First-principles data

Q: What does HSE06-D3(BJ)//r2SCAN+rVV10 give for the reaction O-[C5H13O2Si]* + RuCp2 → O-Ru(C5H5)* + [C5H13O2Si]C5H5 (RuCp2 = bis(cyclopentadienyl)ruthenium) at a full inhibitor layer of trimethoxy(propyl)silane (bound by Si(nPr)(OMe)3 + H* → SiC5H13O2* + CH4O; 2.8 per nm²), less one molecule per cell, on amorphous SiO2 with 4.1 OH/nm² (1.45 nm² supercell) (remark: not checked against measurements; a higher saddle may lie on the way; from a constrained structure, not a true saddle; one patch of a glass that a learned potential made; the slab has a lower form)?
A: The TS energy relative to separated reactants is 3.33 eV and the activation energy Ea referenced to the adsorbed state is 4.08 eV.